DFT results

HSE06 on r2SCAN geometries run on amorphous oxide of In and Zn in the atomic ratio 1:5, O atom (bonded to 4 Zn; 3.37 Å from the defect) at an O vacancy (charge 0; the missing O was bonded to 1 In and 3 Zn; nearest metals Zn at 1.7 Å, Zn at 1.7 Å, Zn at 1.7 Å, In at 2.5 Å and In at 3.4 Å) (remark: such values missed their lab check; a learned potential made the glass) finished: quadrupole coupling C_Q of ¹⁷O = 1.91 MHz
r²SCAN run on amorphous oxide of Ga and Zn in the atomic ratio 1:2, O atom (bonded to 1 Ga and 2 Zn; 2.75 Å from the defect) at interstitial H (charge -1; as H on metal; nearest metals Zn at 1.7 Å, Zn at 1.8 Å, Zn at 2.7 Å, Zn at 3.0 Å and Zn at 3.3 Å) (remark: not checked against measurements; a learned potential made the glass; usually not the lowest form at this charge; includes a lasting rearrangement of the glass; without the cell's charged background, about 0.2 eV higher per unit of positive charge; with the core hole its sign may differ) finished: initial-state O 1s binding-energy shift (relative to its element's mean in the defect-free film) = -0.47 eV, initial-state O 1s binding-energy shift (relative to the same atom without the defect) = -0.07 eV
optB88-vdW//rev-vdW-DF2 run on reaction C2H4* + O* → CH2CH* + OH* on the Rh(100) surface (remark: the same calculation in rev-vdW-DF2 missed its lab check) finished: activation barrier from the separately adsorbed reactants = 1.14 eV
RPBE on r2SCAN geometries run on m-HfO2(-111) (bare, then O exchanged for 2 Cl, 5.3/nm²), recoil ejection of HfCl2 from the surface, outward-normal kick to the whole HfCl2 group incl. shared ligands, 4 Hf-O and 2 Cl-Hf bonds to the surface, Hf 5.73 Å below the highest atom, 1.31 nm² cell, 0 K (remark: not checked against measurements) finished: frozen-atom removal energy (to take neutral HfCl2 far away with every atom frozen) = 15.23 eV
PBE0-D3(BJ)//ωB97X-D3(BJ) run on the gas-phase dissociative ionization e⁻ + LaCp2(SH) → LaCp(SH)⁺ + Cp + 2 e⁻ (remark: not checked against measurements) finished: thermochemical threshold energy at 0 K = 9.33 eV
HSE run on interstitial-type H defect near the interface of an orthorhombic HfO2(100) layer on non-crystalline SiO2, 3.5 Å on the HfO2 (orthorhombic) side of interface 1, bonded to 1 oxygen at charge +1 but to 3 hafnium at charge -1 (remark: one site in one model) finished: net spin moment (charge state -1) = 0.00 μB, length of the H atom's shortest bond, to Hf (charge state -1) = 2.014 Å, intrinsic atomic orbital (IAO) charge of the H atom (charge state -1) = -0.23 e
r2SCAN on HSE06 geometries run on AlN, Ca-Hf pair (Ca_Al–Hf_Al), charge -1, spin 1/2, about C1 symmetry, nucleus: N with 4 Al at 1.87 to 1.90 Å, 3.59 Å from the atom with the most spin finished: quadrupole coupling eQVzz/h of ¹⁴N = -0.29 MHz, net spin on the atom (in its Voronoi cell) = 0.043 electrons
ωB97M-V/SMD//B3LYP-D4 run on the aqueous cleavage of the Ti-N bond of Ti(NH2)3-NHTi(NH2)3 (a cluster model of a nitrogen-rich nitride of Ti) by acid hydrolysis with H3O⁺, 3 further explicit waters, etchant at 1 mol/L, hydrolysis (remark: this method missed its lab check; includes the metal's uptake of water; the metal may hold too few waters; forms with a further bridge, which can be much lower, were left out) finished: Gibbs energy of the reactant complex relative to the separated reactants (25 °C) = -510.0 kJ/mol, Gibbs energy of the transition state relative to the separated reactants (Ti-N breaks, 25 °C) = -460.7 kJ/mol, Gibbs energy of the product complex relative to the separated reactants (25 °C) = -501.1 kJ/mol
GGA-PBEsol run on Ca-doped wurtzite ZnO with Ca on 8.33% of cation sites, Zn44Ca4O48 SQS (one configuration), (0001) film strained biaxially by -1%, homogeneous +P to -P or reverse switching through the layered hexagonal structure (remark: not checked against measurements) finished: switching barrier = 261.5 meV per formula unit, energy of the reversed state relative to the start, with the dopants left in place = 0.1 meV per formula unit, spontaneous polarization (half the charge switched along c) = 85.9 μC/cm²
r2SCAN on r2SCAN+rVV10 geometries run on 2H-MoSe2 (P63/mmc) with Cl on 1.56% of the Se sites (5.0×10²⁰ cm⁻³), bulk layered crystal, periodic array of neutral dopants, at the undoped r2SCAN+rVV10 lattice, site symmetry 3m, no spin-orbit coupling (remark: not checked against measurements; another form is close in energy, and other methods may prefer it; the sampled k-points may miss some valleys) finished: Fermi level above the conduction band edge (undoped host with as many electrons in jellium) = 0.110 eV
transition-state theory on r2SCAN+rVV10 with RPBE's prefactor run on single Ni adatom at a close-packed step of fcc Co(100) (remark: this method missed its lab check on barriers) finished: rate per path of hopping along the step's foot (25 °C) = 5e+06 s⁻¹, rate per path of hopping along the step's foot (100 °C) = 7.6e+07 s⁻¹, rate per path of hopping along the step's foot (250 °C) = 1.7e+09 s⁻¹, rate per path of hopping along the step's foot (400 °C) = 9.6e+09 s⁻¹
r2SCAN on HSE06 geometries run on argutite (GeO2), substitutional Cd impurity at the Ge site, charge 0, spin 1, about D2h symmetry, nucleus: O with 3 Ge at 1.87 to 1.91 Å, 4.44 Å from the atom with the most spin, mean of 8 alike (remark: in a test radical the isotropic part was over 25% off the all-electron value) finished: isotropic ¹⁷O hyperfine coupling a = -1.77 MHz, axial ¹⁷O hyperfine coupling b (A∥ = a + 2b) = -2.27 MHz
r2SCAN molecular dynamics run on HCl-modified (3.6 nm⁻²) reconstructed a-Al2O3 surface with OH, recoil ejection of AlCl(OH2) from the surface, E_recoil = 10.38 eV applied to AlCl(OH2) as a whole along the outward surface normal, 3 Al-O surface bonds, Al 1.47 Å below the topmost atom, 1.11 nm² cell, 0 K, single trajectory, desorbing fragment = kicked atoms and any ligands dragged along, minus those lost (remark: may be off, as the trajectory didn't conserve energy well; a learned potential made the glass) finished: magnetic moment within the departing fragment's atomic spheres (at 141.47 fs) = 0.00 μB, magnetic moment within the departing fragment's atomic spheres (at 189.79 fs) = 0.00 μB, magnetic moment within the departing fragment's atomic spheres (at 247.18 fs) = 0.00 μB
HSE06-D3(BJ)//r2SCAN+rVV10 run on (2×1) Si(100) with one hydrogen atom chemisorbed on each atom of the surface dimers, etch step (*Si)2(*SiH)SiH + Br(g) → (*Si)2(*SiH)Si• + HBr(g) (Br• taking H), cell area 1.18 nm² (remark: this method missed its lab check on barriers; a barrierless path may exist; a lower path may exist; semilocal DFT tends to lower or remove radicals' barriers; the saddle may be that of another motion) finished: activation barrier (from the start of the path) = -0.02 eV
ωB97X-D3(BJ) run on the transition state of the gas-phase protolysis Mo((CH3)3CN)2Cl2 + N2H4 → Mo((CH3)3CN)2(NH2NH)Cl + HCl, singlet path, step 2 of 2 finished: Mo-Cl distance (bond that the reaction breaks) = 4.15 Å, Mo-Cl Mayer bond order (bond that the reaction breaks) = 0.00, H-N distance (bond that the reaction breaks) = 2.39 Å, H-N Mayer bond order (bond that the reaction breaks) = 0.00, Mo-N distance (bond that the reaction forms) = 2.02 Å, Mo-N Mayer bond order (bond that the reaction forms) = 1.29
LDA on PBEsol geometries run on Al3Y (P63/mmc), antisite disorder, long-range order parameter 0.00, where 1 is ordered and 0 random (remark: the lattice partly rebuilt itself on relaxing; a cell changed shape, which a film might not allow) finished: density of states at the Fermi level = 0.52 states/(eV atom), energy above the perfect crystal = 0.218 eV/atom